With DFT (PBEsol), we obtain for Mg4SiGe3N8 in P1 (remark: doubtful: it includes the strain energy of another functional's geometry) a heat of formation of -0.86 eV/atom.